First-principles data

With r²SCAN+rVV10, we obtain for a surface O atom (bonded to H and Al, and to Nb of the adsorbate; donating an H bond to O; 0.8 Å above the adsorbate-free surface's top heavy atom) beside intact adsorbed NbCl5 on hydroxyl-terminated α-Al<sub>2</sub>O<sub>3</sub>(0001) at a bridging OH coverage of 15.3 nm⁻² (coverage 0.73 per nm²) (remark: a bond of the surface opens) a bond length O-H of 1.00 Å, a bond length O-Al of 2.17 Å, a bond length O-Nb (to the adsorbate) of 2.05 Å and a hydrogen-bond length from H to its acceptor (donated to O) of 1.76 Å.
Calculations on a surface O atom (bonded to H and 3 Zn; level with the adsorbate-free surface's top heavy atom) beside reacted HCOOH (split into CHO2 (on Zn) and H (on O)) on clean wurtzite ZnO(10-10) (coverage 0.75 per nm²) with r²SCAN+rVV10 (remark: other products may be lower) yield a bond length O-H of 0.96 Å, a shortest bond length O-Zn of 2.02 Å and a longest bond length O-Zn of 2.07 Å.
With r²SCAN+rVV10, we obtain for an O atom (in OH; bonded to H, and to Ga of the surface) of reacted H2O (split into OH (on Ga) and H (on N)) on clean GaN(10-10) (coverage 1.01 per nm²) (remark: other products may be lower) a bond length O-H of 0.96 Å, a bond length O-Ga (to the surface) of 1.80 Å and a height above the adsorbate-free surface's top heavy atom of 1.8 Å.
Calculations on an O atom (bonded to H and O; donating an H bond to O) of intact adsorbed H2O2 on clean monoclinic HfO<sub>2</sub>(001) surface (coverage 0.95 per nm²) with r²SCAN+rVV10 (remark: the surface is metastable, as it has a lower form; at best metastable, as a reacted form is lower; a bond of the surface opens) yield a bond length O-H of 1.04 Å, a bond length O-O of 1.45 Å, a hydrogen-bond length from H to its acceptor (donated to O) of 1.47 Å and a height above the adsorbate-free surface's top heavy atom of 1.4 Å.